Simulation summary

Calculations on a free-standing (111) film of 6 cation layers cut from polar orthorhombic (Pca21) Hf0.5Zr0.5O2 (polar axis c, Hf and Zr in alternate planes, 1×2 cell, with 2 × (OH⁻ added on the positive face and H⁺ added on the negative face), doped with 1 Si for Hf per 91 Å² cell, dopants in the middle layers) with one-shot HSE06 on r²SCAN+rVV10 orbitals and geometries (remark: not checked against measurements) yield a solution energy (taking up α-cristobalite and giving off monoclinic HfO2) of 2.499 eV per Si.